Computed values

We ran PET-OMat-S (machine-learned potential) on titanium tin carbide MAX phase in No. 194 and found that its cell volume per atom is 15.1 Å³ per atom.
When YScN2 in P4/mmm (3 + 3 superlattice) is calculated with HSE06, the cell volume per atom is 13.0 Å³ per atom.
We ran SevenNet-l3i5 (machine-learned potential) on V$_2$SnSb in No. 51 (superlattice period 2 + 2) and found that its cell volume per atom is 19.7 Å³ per atom.
We ran PBEsol on SrPd$_2$Al in No. 59 and found that its formation enthalpy is -0.73 eV atom⁻¹.
When Sr3Ca3SeTeS4 in #5 (periodic 2/2 multilayer) is calculated with PET-OMat-S (machine-learned potential), the bulk modulus B is 46 GPa.
We ran rVV10 on a sheet of Te2Se (two layers, parallel, Te over Te) (remark: doubtful: a label or description may not fit the structure that was computed) and found that its VBM depth below vacuum is 5.92 eV.
We ran HSE06 on Sc$_3$InSe$_6$ in No. 146 and found that its calculated band gap E$_g$ is 1.75 eV.
When HfNiAuSi$_2$ in No. 119 is calculated with HSE06, the density of electronic states g(E) within roughly 0.4 eV on either side of the Fermi level is 0.247 states/eV per atom and the maximum zone-centre phonon frequency ω$_{max}$ of the modelled cell is 553.4 cm^-1.
When Pd$_2$Pt$_2$SiGe in No. 156 (superlattice period 1 + 1) is calculated with PET-OMat-S (machine-learned potential), the modulus of rigidity (Hill average) is 52.66 GPa, the Young's modulus (Voigt–Reuss–Hill average) is 142.0 GPa, the maximum zone-centre phonon frequency ω$_{max}$ of the modelled cell is 306.2 cm^-1, the Poisson's ratio ν$_H$ in the Hill approximation is 0.349, the polycrystalline longitudinal elastic wave velocity v$_l$ is 4.287 km/s and the v$_t$ (polycrystal) is 2.067 km/s.
When NdReGe in No. 129 is calculated with r²SCAN+SOC, the highest spin moment of any atom is 2.872 μB and the magnitude of the largest atomic orbital magnetic moment is 0.632 μB.
We ran r2SCAN on Ga$_2$In$_2$PAs$_3$ in No. 25 and found that its directionally averaged hole effective mass (harmonic mean) is 0.091 m0.
When Mo$_6$AlPt in No. 200 (superlattice period 1 + 1) is calculated with WC, the density of electronic states g(E) within roughly 0.4 eV on either side of the Fermi level is 0.739 states/eV per atom.
When Ti$_4$SnSb in No. 164 (superlattice period 2 + 2) is calculated with SevenNet-0 (machine-learned potential), the formation enthalpy is -0.45 eV atom⁻¹.
We ran mBJ on AgCuGa$_2$Se$_2$Te$_2$ in No. 5 and found that its directionally averaged hole effective mass (harmonic mean) is 0.353 m0.
We ran SevenNet-0 (machine-learned potential) on zinc metasilicate in No. 161 and found that its C$_{44}$ is 103.5 GPa, its maximum zone-centre phonon frequency ω$_{max}$ of the modelled cell is 827.5 cm^-1, its Poisson's ratio ν$_H$ in the Hill approximation is 0.268, its polycrystalline longitudinal elastic wave velocity v$_l$ is 8.307 km/s, its v$_t$ (polycrystal) is 4.678 km/s and its Debye temperature from elastic constants is 753.0 K.
When KFeO$_3$ in No. 221 is calculated with CHGNet 0.3.0 (machine-learned potential), the Poisson's ratio ν$_H$ in the Hill approximation is 0.291, the polycrystalline longitudinal elastic wave velocity v$_l$ is 7.071 km/s, the v$_t$ (polycrystal) is 3.841 km/s and the Debye temperature from elastic constants is 554.5 K.